First-principles data

At the GGA-PBEsol level, ZrZn in Pm-3m shows an elastic constant C44 of 76.53 GPa, a Poisson's ratio (Hill average) of 0.316, a longitudinal speed of sound in a polycrystal of 5.038 km/s, a transverse speed of sound in a polycrystal of 2.615 km/s and an elastic Debye temperature of 333.2 K.
At the GGA-PBE level, a 2D slab of GaSe (+0.5% uniaxial strain along a shortest lattice vector) shows an electron affinity of 4.04 eV.
According to GGA-PBE, Lu₂FeAl₃ in R-3m has a lattice constant a of 5.443 Å, a lattice constant c of 12.88 Å, a density of 7.337 g/cm³ and a mean distance to the nearest neighbour of 2.805 Å.
At the DFT-LDA level, ordered Sn₀.₂₅Si₀.₇₅O₂ in P3m1 shows a volume of 19.0 Å³ per atom.
According to GGA-PBEsol, ordered Ga₀.₅Al₀.₅N in F-43m has a formation energy of -1.06 eV per atom.
At the rSCAN level, a sheet of WS2 (+4.5% uniaxial strain along a shortest lattice vector, other dimensions held) shows an ionization potential of 5.82 eV.
According to GGA-PBEsol, In₂AlSb₃ in P3m1 (remark: doubtful: the gap is so narrow that the bands may be crossed or inverted) has a theoretical band gap of 0.12 eV.
At the PBE+D3(BJ) level, ordered WSe₁.₅Te₀.₅ in Pmn2₁ shows a formation energy of -0.42 eV per atom.
At the GGA-PBEsol level, Mg₆ZnO₇ in C2/m shows a formation energy of -2.62 eV per atom.
At the GGA-PBE level, ordered W₀.₅Mo₀.₅O₃ in P4/mmm (P4/mmm order with 33% unlike pairs) shows an energy relative to the Fm-3m order of -0.633 meV/atom.
At the PBE+D3(BJ) level, B2NAs in Amm2 shows a volume of 12.7 Å³ per atom.
At the GGA-PBE level, SnCSi6 in R3m shows a formation energy of 0.28 eV per atom.
According to HSE06@PBE, rutile-type CaBr₂ (-2% uniaxial strain along [110]) has a theoretical band gap of 5.87 eV.
According to GGA-PBE, In₃P₂As in Imm2 (remark: doubtful: the gap is so narrow that the bands may be crossed or inverted) has a theoretical smallest direct gap of 0.071 eV.
At the HSE level, AlBN2 in P-4m2 shows a theoretical band gap of 4.40 eV.
At the GGA-PBE level, ordered Sn₀.₅Ge₀.₅Te in R3m shows a formation energy of -0.18 eV per atom.